DFT results

| Compound | Symmetry | Case | Functional | Remark | Result |
|---|---|---|---|---|---|
| Ge2Pd2Yb(001) | I4/mmm, #139 | top layer Yb, then Ge | DFT (r2SCAN) | - | E_vac − EF 2.6 eV |
| SrAl2Se4 | Cccm | Mg on Al's site | r²SCAN+rVV10 with HSE06 band edges | - | (0/1−) CTL above the VBM 0.78 eV; (0/1−) CTL below the CBM 3.32 eV |
| OS3Zn4(110) | P-43m, #215 | top layer Zn, then 2 S, from the bulk band edges | DFT (r2SCAN) | - | electron affinity χ 5.0 eV |
| Hf3O8Zr | I-42m, #121 | substitutional nitrogen on the oxygen site, Wyckoff site 8i, x = 0.25, y = 0.25, z = 0.1 | hybrid DFT (HSE06) | further charges may be stable | (3+/1+) CTL above the VBM 2.05 eV; (3+/1+) CTL below the CBM 4.12 eV; (1+/1−) CTL above the VBM 2.49 eV; (1+/1−) CTL below the CBM 3.69 eV |
| wurtzite GaN | - | Pd_i migration, charge state 0 | DFT (r2SCAN) | this method missed its lab check | diffusion barrier in the (0 0 1) plane 0.64 eV |
| chalcopyrite AgAlS2 | - | antisite aluminum on the sulfur sublattice | r²SCAN with HSE06 band edges | further charges may be stable | emission FWHM at 300 K for hole capture in charge state 0 0.33 eV |
| KCuZrS3 | Cmcm | K vacancy | DD-RSH-CAM | - | (0/1−) CTL above the VBM 0.01 eV; (0/1−) CTL below the CBM 1.90 eV |
| monoclinic HfO2 | - | complex formed by substitutional silicon on the hafnium site and a native oxygen interstitial | hybrid DFT (HSE06) | some electrons of Si_Hf–O_i(-4) may be the host's own; Si_Hf–O_i(-4) may not be converged | (2−/4−) CTL above the VBM 5.34 eV; (2−/4−) CTL below the CBM 0.34 eV |
| Cu2HfTe2S | C2/m | Al on Hf's site | r²SCAN with HSE06 band edges | - | (0/1−) CTL above the VBM 0.02 eV; (0/1−) CTL below the CBM 0.38 eV |
| C2CsO6Sm | C2/c, #15 | oxygen vacancy, Wyckoff position 8f (0.24, 0.47, 0.37), at the chemical potential limit most favorable to the defect | r²SCAN with HSE06 band edges | further charges may be stable | formation energy with the Fermi level at midgap 1.99 eV |
| huntite-type B4Ga3NdO12 | - | substitutional silicon on the gallium site | DD-RSH-CAM | 4f levels left out | (1+/1−) CTL above the VBM 6.93 eV; (1+/1−) CTL below the CBM 1.60 eV |
| wurtzite BeO | - | Li_i migration, charge state +1 | DFT (r2SCAN) | this method missed its lab check | diffusion barrier in the (0 0 1) plane 1.39 eV |